DFT results

DD-PBE0 on HSE06 geometries gives the Zn_Al–V_Al complex in wurtzite AlN (charge 0, spin 1, about Cs symmetry, nucleus: Al with 4 N at 1.87 to 1.88 Å, 5.11 Å from the atom with the most spin, mean of 2 alike) (remark: the ground state is unsure; may be spin-contaminated; the isotropic part lacks core polarization) a ²⁷Al isotropic hyperfine coupling constant of -14.5 MHz and an axial part b of the aluminum-27 hyperfine interaction (A∥ = A_iso + 2b) of 0.67 MHz.

HSE predicts that Sc on Al's site in alpha-Al2O3 in R-3c (charge +1, spin 1/2, about C1 symmetry, nucleus: Al with 6 O at 1.82 to 1.99 Å, 1.86 Å from the atom with the most spin) (remark: the isotropic part lacks core polarization) has a ²⁷Al isotropic hyperfine coupling constant of -24.8 MHz and an axial part b of the aluminum-27 hyperfine interaction (A∥ = A_iso + 2b) of 0.80 MHz.